DFT results

- YMg2Ga (Cmcm): r2SCAN atomic volume 22.7 Å³ per atom